First-principles data

Zr2AuZn (Pmm2) by PET-OMat-S (machine-learned potential) → formation enthalpy -0.38 eV per atom
Ba2SnF8 (C2/m) by r²SCAN+D3(BJ)-ATM → formation enthalpy -3.58 eV per atom
orthorhombic MgHg3SeTe3 (Pmm2) by DFT-HSE06 → formation enthalpy -0.46 eV per atom
MgNi3S4 (P-43m) by optB88-vdW → formation enthalpy -0.49 eV per atom
cubic TiFr2Cl6 (Fm-3m) by DFT-r2SCAN → formation enthalpy -2.13 eV per atom
KGeH3 (P21/m) by DFT-PBEsol → formation enthalpy -0.15 eV per atom
orthorhombic InAl4As3Bi2 (Imm2) by WC (remark: doubtful: it includes the strain energy of another functional's geometry) → formation enthalpy -0.16 eV per atom
tetragonal Cu4Sc2Mg2B (I4/mmm) by r²SCAN+SOC → formation enthalpy -0.04 eV per atom